At the GAM level, Hf₂ZrTaS₈ [P2/m] shows an average DOS within approximately ±0.4 eV of the Fermi level of 0.294 states/eV per atom.

At the DFT (LDA) level, Al substituting for Ga in Ti2GaN [P63/mmc] (1 in 8) shows an average DOS within approximately ±0.4 eV of the Fermi level of 0.436 states/eV per atom.

At the DFT-r2SCAN level, rhombohedral double perovskite Ba₂LaIrO₆ shows an average DOS within approximately ±0.4 eV of the Fermi level of 0.297 states/eV per atom, a spin polarization around the Fermi energy of -92.73 % and a maximum local spin moment of 1.003 μB.

At the AM05 level, La₂Ni₃AuAs₄ [P4̄m2] shows an average DOS within approximately ±0.4 eV of the Fermi level of 0.462 states/eV per atom.

According to DFT-PBEsol, the Gd_Ca defect in Ca₂Ru₂O₇ [I4₁/amd] (1 in 8) (remark: doubtful) has an average DOS within approximately ±0.4 eV of the Fermi level of 0.562 states/eV per atom and a total spin moment m_s of the cell of 8.381 μB.

At the DFT-PBEsol level, the O_N defect (next to 1 In and 3 Zn) in Zn₃In₂Ge₃N₈ [Cmm2] (1 in 16) shows an average DOS within approximately ±0.4 eV of the Fermi level of 0.092 states/eV per atom.

According to r²SCAN+SOC, the V_Mo[0] defect (site 4 of 4) in TaMo₇ [P4/mmm] (32-atom cell) has an average DOS within approximately ±0.4 eV of the Fermi level of 0.552 states/eV per atom.

According to DFT-HSE06, Ti substituting for Hf in Hf4Co7Ge6 [Im-3m] (1 in 8) has an average DOS within approximately ±0.4 eV of the Fermi level of 0.441 states/eV per atom.

At the DFT-r2SCAN level, the V_Ir[0] defect (9-fold site) in ScTiIr [P31m] (27-atom cell) shows an average DOS within approximately ±0.4 eV of the Fermi level of 1.020 states/eV per atom.

At the DFT-r2SCAN level, PdAu₄Ag₅ [P4/mmm] shows an average DOS within approximately ±0.4 eV of the Fermi level of 0.308 states/eV per atom.

According to vdW-DF2, the V_Ti[0] defect in TiCoAl₄ [Amm2] (36-atom cell) has an average DOS within approximately ±0.4 eV of the Fermi level of 0.534 states/eV per atom.

According to r²SCAN+SOC, a neutral Zn-on-Ca antisite (12-fold site) in Ca2Ag5Zn2 [P4/mmm] (36-atom cell) has an average DOS within approximately ±0.4 eV of the Fermi level of 0.354 states/eV per atom.